Calculated properties

compound  symmetry  system  functional  remark  volume [Å³/atom]
triclinic LiTe  P-1  -  DFT-HSE06  -  27.6
orthorhombic TiNbGe  Ima2  -  r²SCAN+D3(BJ)  -  16.3
monoclinic In2Hf2O7  C2/m  -  DFT-PBEsol  -  14.9
tetragonal AlLa2Y  I-4m2  -  DFT-HSE06  -  30.2
InGa3N4  P3m1  -  DFT-r2SCAN  -  12.4
orthorhombic ordered Zn0.5Hg0.5S0.5Te0.5  Pmm2  -  Stillinger-Weber (force field)  -  26.1
monoclinic Co2Fe3  C2/m  -  MEAM (force field)  -  11.5
trigonal K2ThBr6  P-31m  -  rev-vdW-DF2  -  39.5
trigonal LiSrCuF6  P312  -  SevenNet-0 (machine-learned potential)  -  13.7
rhombohedral AuSn2Sb  R-3m  (0001) in-plane biaxial strain of +2%  DFT-HSE06  -  26.0
hexagonal Mg3Pt2CuGa3  P-62m  -  DFT-r2SCAN  -  16.3
Pb2CdS2Se  P-3m1  at 3 GPa  DFT-r2SCAN  -  24.2
monoclinic Nb8Ta3W  C2/m  -  DFT-PBEsol  -  17.4
tetragonal ordered RbLiSe0.5Te0.5  P4mm  -  DFT-HSE06  -  29.5
cubic ordered PtAl0.25Ga0.75Ge  P-43m  -  DFT-r2SCAN  -  17.6
monoclinic Ge2Zn3O5  Cm  -  DFT-r2SCAN  doubtful: two programs disagree under PBEsol  13.5